r2SCAN+rVV10 run on NaNdSeS [R3m] finished: volume = 25 Å³/atom
r2SCAN meta-GGA run on V2Ga3Al4 [No. 12] finished: electrons per atom (filled shells, Al 3p) = 2.1, band centre from the Fermi level (filled shells, Al 3p) = -4.34 eV
r2SCAN+rVV10 run on CaLa4Te5 [I4/m] finished: reflectance (450 nm) = 15 %, reflectance (550 nm) = 13 %, reflectance (633 nm) = 22 %, reflectance (650 nm) = 23 %
r2SCAN shifted to the HSE06 gap run on K2NpPuN4 [No. 10] finished: refractive index at 589 nm (perpendicular to the ab plane) = 2.34, refractive index at 589 nm (along a) = 3.49, refractive index at 589 nm (along b) = 3.38
r2SCAN meta-GGA run on MgZn6Ga6 [No. 191] finished: quadrupole coupling size (Zn) = 6.17 MHz, highest NQR line (Zn) = 1.69 MHz
r2SCAN meta-GGA run on NiAlGe [No. 216] finished: shear modulus = 59.2 GPa, Young's modulus = 155 GPa, Poisson ratio = 0.31, density = 6.02 g/cm³, hydrostatic bulk modulus = 137 GPa, universal anisotropy index = 0.17
r2SCAN meta-GGA run on AgIn4Sn [No. 70] finished: width of hyperbolic range = 0.00 eV, mean interband ε2 from 800 to 2500 nm = 74
r2SCAN+U run on CrSiF6 [No. 2] finished: bulk modulus = 30 GPa